First-principles data

Q: What does PBEsol give for Tl2SrPbBr6 [R3]?
A: The formation energy is -1.3 eV per atom.

Q: What does HSE06 give for rhombohedral Pb2Zn2Se3Te [#160]?
A: The calculated smallest direct gap is 1.697 eV and the hole mass (harmonic mean over directions) is 0.569 m_e.